DFT results

We ran r2SCAN + spin-orbit coupling on Li3Sr2PaSe6 (space group C2/m, no. 12) and found that its valence-band spin splitting is 0.00 meV, its k-linear spin-splitting coefficient of the valence band is 0.00 eV Å, its spin splitting ΔCB is 0.00 meV and its linear spin-splitting coefficient of the conduction band is 0.00 eV Å.
When FrTl2F7 (space group Cmmm, no. 65) is calculated with r2SCAN + spin-orbit coupling, the valence-band spin splitting is 0.00 meV, the k-linear spin-splitting coefficient of the valence band is 0.00 eV Å, the spin splitting ΔCB is 0.00 meV and the linear spin-splitting coefficient of the conduction band is 0.00 eV Å.
When SrCuInS3 (space group P2_1/m, no. 11) is calculated with r2SCAN + spin-orbit coupling, the valence-band spin splitting is 0.00 meV, the k-linear spin-splitting coefficient of the valence band is 0.00 eV Å, the spin splitting ΔCB is 0.00 meV and the linear spin-splitting coefficient of the conduction band is 0.00 eV Å.
We ran r2SCAN + spin-orbit coupling on BaIn2Se4 (space group Cccm, no. 66) and found that its valence-band spin splitting is 0.00 meV, its k-linear spin-splitting coefficient of the valence band is 0.00 eV Å, its spin splitting ΔCB is 0.00 meV and its linear spin-splitting coefficient of the conduction band is 0.00 eV Å.
We ran r2SCAN + spin-orbit coupling on Fr2CuAsBr6 (space group Fm-3m, no. 225) and found that its valence-band spin splitting is 0.00 meV, its k-linear spin-splitting coefficient of the valence band is 0.00 eV Å, its spin splitting ΔCB is 0.00 meV and its linear spin-splitting coefficient of the conduction band is 0.00 eV Å.
When Ba4SeS3 (space group Cmmm, no. 65) is calculated with r2SCAN + spin-orbit coupling, the valence-band spin splitting is 0.00 meV, the k-linear spin-splitting coefficient of the valence band is 0.00 eV Å, the spin splitting ΔCB is 0.00 meV and the linear spin-splitting coefficient of the conduction band is 0.00 eV Å.
When Na2ZnGeSe4 (space group I-4, no. 82) is calculated with r2SCAN + spin-orbit coupling, the valence-band spin splitting is 10 meV, the k-linear spin-splitting coefficient of the valence band is 0.18 eV Å and the spin splitting ΔCB is 0.00 meV.
When SnTaF7 (space group P21/m) is calculated with r2SCAN + spin-orbit coupling, the valence-band spin splitting is 0.00 meV, the k-linear spin-splitting coefficient of the valence band is 0.00 eV Å, the spin splitting ΔCB is 0.00 meV and the linear spin-splitting coefficient of the conduction band is 0.00 eV Å.